DFT results

Task: estimate the r2SCAN+rVV10 result for MoO2Cl2 adsorbed on a full inhibitor layer of ethanol (bound by EtOH → C2H5O* + ½ H2; 5.7 per nm²) on bare Ru(0001) (1.57 nm² cell) (remark: the adsorbed precursor is ionized, so this holds only at about one per cell).
Answer: shortest distance from the molecule's Mo to an inhibitor's H 3.18 Å, height of the precursor's Mo above the undisturbed layer's top heavy atom 2.0 Å and net Bader charge of the adsorbed molecule -0.44 e

Q: What does r2SCAN+rVV10 give for MoO2Cl2 adsorbed on a full inhibitor layer of HCOOH (bound by HCOOH → CHO2* + ½ H2; 5.6 per nm²) on clean (100) surface of TiN (slab cell with a surface area of 1.78 nm²)?
A: The shortest distance from the molecule's Mo to an inhibitor's H is 3.17 Å, the height of the precursor's Mo above the undisturbed layer's top heavy atom is 2.9 Å and the net Bader charge of the adsorbed molecule is -0.32 e.

Q: What does r2SCAN+rVV10 give for MoO2Cl2 adsorbed on a full inhibitor layer of acetylacetone (enol) (bound by Hacac → C5H7O2* + H*; 2.6 per nm²) on bare TiSi₂(001) in the C54 phase (slab cell with a surface area of 1.57 nm²) (remark: the adsorbed precursor is ionized, so this holds only at about one per cell; the slab has a lower form)?
A: The shortest distance from the molecule's Mo to an inhibitor's H is 2.82 Å, the height of the precursor's Mo above the undisturbed layer's top heavy atom is 0.8 Å and the net Bader charge of the adsorbed molecule is -0.66 e.

Q: What does r2SCAN+rVV10 give for MoCl5 adsorbed on a full inhibitor layer of ethanol (bound by EtOH → C2H5O* + ½ H2; 6.7 per nm²) on bare W(110) (1.48 nm² cell) (remark: the adsorbed precursor is ionized, so this holds only at about one per cell)?
A: The shortest distance from the molecule's Mo to an inhibitor's H is 2.92 Å, the height of the precursor's Mo above the undisturbed layer's top heavy atom is 2.3 Å and the net Bader charge of the adsorbed molecule is -0.87 e.

Task: estimate the r2SCAN+rVV10 result for MoCl5 adsorbed on a full inhibitor layer of 1-hexyne (bound by BuCCH → C6H9* + ½ H2; 5.9 per nm²) on bare Mo(110) (1.54 nm² cell) (remark: the adsorbed precursor is ionized, so this holds only at about one per cell).
Answer: shortest distance from the molecule's Mo to an inhibitor's H 3.18 Å, height of the precursor's Mo above the undisturbed layer's top heavy atom 2.8 Å and net Bader charge of the adsorbed molecule -0.51 e